DFT results

crystal, space group, functional, remark, formation energy [eV/atom]
CaLaAuGa, F-43m, LDA, -, -0.7
monoclinic Cd2 Hg1 Mg1 Te4, Pm, BEEF-vdW, -, -0.5
K2PtO2, Cmc21, r2SCAN, -, -1.2
monoclinic Cs1 H4 K1 N2, Pm, r2SCAN, -, -0.4
triclinic Cs3 H4 K1 O4, P1, r2SCAN, -, -1.4
rhombohedral Cu1 Sc1 Te2, R3m, PBEsol, -, -0.5
trigonal As1 Ga1 In1 P1, P3m1, r2SCAN, -, -0.4
Ge4SSeTe2, R3m, r2SCAN, -, -0.1
orthorhombic Hf2 N4 O1 S1 Ti2, Amm2, SCAN, -, -2.0
tetragonal Pt2 Ru1 Sc3, P4/mmm, vdW-DF2, -, -1.1
tetragonal Rh2 Ru1 Ta1, P4/mmm, PBEsol, -, -0.5
rhombohedral Hg3 Se1 Te3 Zn1, R3m, r2SCAN, -, -0.3
monoclinic Ba3 Hf2 S2 Se6 Sr1, C2, PBEsol, -, -1.7
TaAu5, P-62m, PBEsol, -, -0.1
rhombohedral Al1 In2 Lu1 Se6, R3, LDA, doubtful: it includes the strain energy of another functional's geometry, -0.8
YNb2Al4, I4/mmm, PBEsol, -, -0.4
SrCu3Ag2, Imm2, PBEsol, -, 0.1
tetragonal Cl4 Ge1, I-42m, RPA@r2SCAN, -, -1.1
K2Cu2SeS, C2/m, PET-MAD-S 1.6 (machine-learned potential), -, -0.8
MgHgZn2Te4, Cm, PET-OMat-S (machine-learned potential), -, -0.5
Na2H2ClF3, Pm, r2SCAN, -, -2.1
Sr4ZnO5, I4/mmm, PBEsol, -, -2.4
monoclinic O3 Ra2 Rb2, C2/m, PBEsol, -, -1.8
tetragonal Ba2 In1 O1 Sr1, P4/mmm, HSE06, doubtful: it includes the strain energy of another functional's geometry, -1.3